## InGa3TeSe3 (space group Cm, monoclinic)
PBEsol+D3(BJ) results
directional harmonic mean hole mass ⟨1/mh*⟩⁻¹: 0.258 m0

## GaAl2P2Sb (space group Cm, monoclinic)
r2SCAN+SOC results
remark: doubtful
directional harmonic mean hole mass ⟨1/mh*⟩⁻¹: 0.399 m0

## RhAsP (space group P2_1, monoclinic)
PBEsol results
directional harmonic mean hole mass ⟨1/mh*⟩⁻¹: 0.490 m0
G_Hill: 99.03 GPa
VRH-averaged elastic modulus E: 248.4 GPa
Poisson's ratio (Hill): 0.254
polycrystalline longitudinal elastic wave velocity vl: 6.438 km/s

## SnGeS3 (space group P2_1/c, monoclinic)
LDA results
directional harmonic mean hole mass ⟨1/mh*⟩⁻¹: 0.875 m0

## Zr3Pd4SbPAs2 (space group Fmm2, orthorhombic)
HSE06 results
directional harmonic mean hole mass ⟨1/mh*⟩⁻¹: 0.305 m0
Zr3Pd4Sb2As2–Zr3Pd4P2As2 mixing energy (I-42m endmembers as reference): 10.04 meV atom⁻¹

## Pb2SnS2Te (space group P-3m1)
r2SCAN results
remark: doubtful
directional harmonic mean hole mass ⟨1/mh*⟩⁻¹: 0.107 m0

## manganese(II) fluorosulfate (MnS2O6F2) (space group P-3, trigonal), ultrathin sheet, 1 ML
r2SCAN+rVV10 results
directional harmonic mean hole mass ⟨1/mh*⟩⁻¹: 3.800 m0
maximum local spin moment: 4.440 Bohr magnetons

## Bi2S2Se (space group Immm, orthorhombic)
LDA results
remark: doubtful
directional harmonic mean hole mass ⟨1/mh*⟩⁻¹: 0.246 m0